Simulation summary

1. trigonal rubidium mercury thallium chloride (RbHgTlCl₆) [P312, trigonal]: MACE-MPA-0 (machine-learned potential) elastic constant C11 27.12 GPa, elastic constant C12 19.57 GPa, elastic constant C13 7.53 GPa, elastic constant C33 9.68 GPa, elastic constant C44 3.42 GPa
2. Ba2Ti5O9 [P4/mmm], La substituting for Ba, 1 in 4: WC density of states within about 0.4 eV of the Fermi level 0.320 states/eV per atom
3. tetragonal tantalum chromium boride (Ta₂CrB₂) [P4/mbm, tetragonal], Ti_Cr defect, 1/6 substitution: PBEsol substitution energy 0.14 eV
4. tetragonal Ti-Ta-Ir compound TiTaIr₂ [P4/mmm, tetragonal]: PET-OMat-S (machine-learned potential) shear modulus (Hill average) 93.59 GPa, Young's modulus (Hill average) 248.6 GPa, elastic constant C11 400.2 GPa, elastic constant C12 137.4 GPa, elastic constant C13 183.5 GPa, elastic constant C33 363.0 GPa
5. rhombohedral Fe-Pt compound Fe₇Pt₆ [R-3m, rhombohedral], (10-11)-oriented surface, 12.2-Å-thick slab: BEEF-vdW work function 5.04 eV
6. cubic barium niobium tin oxide (Ba₂NbSnO₆) [Fm-3m, cubic]: r2SCAN density 6.469 g/cm³, mean distance to the nearest neighbour 2.214 Å, lattice constant a 8.424 Å, mean distance from Sn to its 6 nearest neighbours 2.217 Å, mean distance from Nb to its 6 nearest neighbours 1.995 Å
7. monoclinic Si₂GeN₄ [P2₁/m, monoclinic], (010)-oriented surface, 7.4-Å-thick slab: r2SCAN surface energy 2.75 J/m²
8. hexagonal Sr-Au compound Sr₇Au₃ [P6₃mc, hexagonal], v_Sr× defect (site 2 of 3), Sr-rich case, periodic cell with 40 atoms: mBEEF (remark: doubtful: it includes the strain energy of another functional's geometry) defect formation energy 1.54 eV
9. tetragonal ordered Hf₀.₅Zr₂.₅Cu₅ [I4/mmm, tetragonal]: r2SCAN density 8.413 g/cm³, mean distance to the nearest neighbour 2.674 Å, lattice constant a 4.594 Å, lattice constant c 23.76 Å, mean distance from Zr to its 9 nearest neighbours 2.793 Å, mean distance from Hf to its 9 nearest neighbours 2.749 Å
10. Sc-Co-Ga compound Sc₂CoGa, slab cut parallel to the (110) plane, ~9 Å thick, outermost Ga replaced by Cu: PBEsol computed band gap 0.00 eV
11. trigonal tantalum tungsten nitride (TaWN) [P31m, trigonal], C_N defect (site 2 of 2), 1/9 substitution: LDA density of states within about 0.4 eV of the Fermi level 0.498 states/eV per atom
12. Au5Sn4 [I4/m]: PBEsol (remark: without LO-TO splitting) top optical phonon 166 cm⁻¹
13. Ta3B2 [P4/mbm], Ca substituting for Ta (12-fold site), 1 in 18: HSE06 density of states within about 0.4 eV of the Fermi level 0.268 states/eV per atom
14. orthorhombic niobium vanadium oxide (NbVO₅) [Pmn2₁, orthorhombic], Mo_Nb defect, doped with 12.5% molybdenum: HSE06 (remark: doubtful: differences from other cells or methods may come from unequal k-meshes, smearings or other settings) largest spin moment on one atom 0.741 μB
15. tetragonal copper manganese gallium selenide (CuMn₄GaSe₈) [I-4m2, tetragonal], Nᵢ× defect, vs. pure elements, 28 atoms/cell: r2SCAN defect formation energy 2.70 eV
16. monoclinic tungsten tin sulfide (WSnS₄) [Cm, monoclinic], Ta_W defect, 1/6 substitution: r2SCAN+rVV10 lattice constant a 12.15 Å, lattice constant b 3.383 Å, lattice constant c 6.248 Å, mean distance from the doped site to its 6 nearest neighbours 2.481 Å, change in volume per atom 0.658 %